Computed values

| crystal | space group | system | theory | remark | result |
|---|---|---|---|---|---|
| Ca1 Cs1 N3 O6 | R3 | neutral interstitial xenon atom (Xe_i), 44-atom cell, from the pure elements | PBEsol | - | ΔEf 2.38 eV |
| cubic Sc2O3 | - | tin at the scandium position (Sn_Sc) (site 2 of 2), 1 in 16 | r2SCAN+rVV10 | - | total magnetic moment per cell 1 μ_B; maximum site-projected spin moment 0.216 μ_B |
| Ag1 Y4 Zn1 | P4/mmm | - | PBEsol | - | bulk modulus 55 GPa |
| In2 Ir1 Zn1 | P6_3/mmc | (0001) slab, 8.6 Å film | HSE06 | - | D(E) averaged from about 0.2 eV below to about 0.2 eV above EF 0.384 states/eV per atom |
| Cl6 K1 Rb1 Zr1 | I-4 | - | r2SCAN | - | direction-averaged optical dielectric constant 2.798; long-wavelength index of refraction (isotropic average) 1.673; optical anisotropy Δn (ne − no) -0.003 |
| Au3 Cu1 La2 | Pmm2 | neutral copper monovacancy (V_Cu), 24-atom cell | PBEsol | - | D(E) averaged from about 0.4 eV below to about 0.4 eV above EF 0.708 states/eV per atom |
| ordered Ta0.5Nb0.5As1.75P0.25 | P1 | - | LDA | - | theoretical bandgap energy 0.00 eV |
| ordered In2Al0.5Ga0.5PBi2 | C222 | - | PBEsol+D3 | doubtful: it includes the strain energy of another functional's geometry | ΔHf 0.02 eV atom⁻¹ |
| As2 In1 K2 Na1 | C2/c | neutral indium on the potassium site (In_K), 24-atom cell | MS1 | - | theoretical largest eigenvalue gap in the neighborhood of the Fermi level 1.123 eV; theoretical energy of the lowest unoccupied state relative to the highest occupied state 1.123 eV |
| Gd3 In1 O6 | R-3 | thallium at the indium position (Tl_In) (site 2 of 2), 1 in 4 | r2SCAN | - | total magnetic moment per cell 84 μ_B; maximum site-projected spin moment 6.912 μ_B |
| Sc2Pd2Ag | P4/mbm | neutral Sc vacancy, 30-atom cell | HISS | - | D(E) averaged from about 0.4 eV below to about 0.4 eV above EF 0.424 states/eV per atom |
| Ga1 Hf2 Si2 | C2/m | - | BEEF-vdW | - | D(E) averaged from about 0.4 eV below to about 0.4 eV above EF 0.413 states/eV per atom |
| Hf2 S4 Se2 Zr1 | - | nanosheet | HSE06 | - | theoretical largest eigenvalue gap in the neighborhood of the Fermi level 1.813 eV; theoretical energy of the lowest unoccupied state relative to the highest occupied state 1.813 eV |
| Pd5Se | C2/m | (100) surface, 15.4 Å film | PBEsol | - | work function φ 5.00 eV |
| Ag4 Co1 Ir3 Te8 | R-3m | - | PBEsol | - | bulk modulus 73 GPa |
| Br1 C2 Cs1 N2 Ni1 | I4/mmm | neutral nickel on the bromine site (Ni_Br), 28-atom cell, from the pure elements | HSE06 | - | ΔEf 4.44 eV |